Simulation summary

2H-MoTe2, tellurium-site bismuth | HSE06 | Bi–Mo nearest-neighbour bond length for charge 0 2.81 Å | off-center displacement of Bi (charge state 0) 0.21 Å
rutile SnO2, tin-site iron, q = +1, spin state 2S = 3 | PBEsol | separation between the iron atom and each of its 4 nearest oxygen atoms 1.88 Å | d(Fe–O) for the 5th–6th nearest O atoms 1.94 Å
Ru(10-10) surface carrying 17.4 adsorbed oxygen atoms per nm², with no termination before adsorption, reaction 1/2 O2(g) → O(surface), surface area of 0.92 nm² per cell | rev-vdW-DF2//r2SCAN+rVV10 (remark: r2SCAN+rVV10 missed its lab check; a rebuilt layer, which a real surface needn't reach; r2SCAN+rVV10's magnetism here may be an artefact) | mean energy of reaction for building up this coverage from zero -2.09 eV | mean reaction energy between 13.1 nm⁻² and this coverage -1.17 eV
wurtzite-structured Al0.75Sc0.25N(0001) thin film with titanium-terminated TiB2(0001) top and bottom electrodes shorted together, 8 cation planes thick, ordered alloy with zigzag chains of the rarer cation, AlB2-type TiB2 strained to fit the film, abrupt single-domain model, planes counted from the interface that the polarization points away from | r2SCAN+rVV10 (remark: not checked against measurements; the electrode is strained by up to 6.8%) | layer-projected DOS at the Fermi energy, cation layer 7 0.0073 per eV per cation | layer-projected DOS at the Fermi energy, cation layer 8 0.034 per eV per cation
fluorinated α-Al2O3(0001), with 15.3 bridging F per nm², etch step *AlF3 + HF(g) → *AlF3-F + H (on 1 O) (HF splitting its H-F bond), simulation cell of 1.37 nm² | r2SCAN+rVV10 | Al-F distance at the transition state (a bond that the reaction forms) 1.83 Å | fluorine–hydrogen separation in the transition state for the bond that breaks 1.31 Å | lower limit of the transition-state imaginary vibrational frequency 1069 cm-1
beta-Ga2O3 (C2/m), vacancy of O next to interstitial H, on the O site with 3 Ga neighbours at a mean 1.91 Å, net spin 1 μB at charge +2 and 0 μB at charge +1, in a metastable form at charge +2 | HISS (remark: one charge is never the lowest (negative U); the pair isn't bound at some charges; this method missed its lab check) | trap level Et − Ev (2+/+) 0.47 eV | trap depth Ec − Et (2+/+) 4.92 eV
amorphous MoO3 with 4.1 OH per nm² (a model of molybdenum's native oxide), full inhibitor layer of butanal (bound by butanal → C4H8O*), 1.46 nm² cell, 4.8 molecules per nm² | rev-vdW-DF2//r2SCAN+rVV10 (remark: r2SCAN+rVV10 missed its lab check on layers' densities and losses; one patch of a glass that a learned potential made; some protons have moved; this layer may not form) | mean energy of reaction per molecule -0.52 eV | reaction energy for returning the most weakly bound molecule to the layer -0.46 eV
Pt (No. 225), Si substituting for Pt at the unstable stacking fault for 1/6[11-2] slip on (111) | RPBE on r2SCAN geometries (remark: not checked against measurements) | E_seg at the site nearest the fault plane, negative for binding -0.086 eV
reaction Si(CH3)2(N(C(CH3)(NCH(CH3)2))(CH(CH3)2))* → Si(CH3)(N(C(CH3)(NCH(CH3)2))(CH(CH3)2))* + CH3* on Cu(111) | RPBE//rev-vdW-DF2 (remark: a lower path, on which other bonds change too, may exist; the barrier may be too low, as DFT didn't follow the whole path) | ETS − EIS, with the adsorbed reactant as initial state 1.86 eV
gas-phase reaction NbF5(NHMe2) → NbF5 + HNMe2 | CCSD(T)//PBE0-D3(BJ) (remark: not checked against measurements) | reaction enthalpy for bond cleavage at 298 K 144.4 kJ/mol
reaction Al(N(CH3)2)2(Me-amd)* → Al(N(CH3)2)(Me-amd)* + N(CH3)2* on Al-terminated θ-CuAl2(001), Me-amd: N,N'-dimethylacetamidinate | optB88-vdW//rev-vdW-DF2 (remark: this method puts whole depositions too far uphill) | ΔEr (each adsorbed species calculated separately) 0.21 eV
an isolated pair of neutral Cu and Ba atoms, lowest electronic state found, spin-unrestricted | scalar-relativistic r2SCAN | expectation value of the total spin-squared operator S² at r = 2.2 Å 0.75 | expectation value of the total spin-squared operator S² at r = 2.4 Å 0.75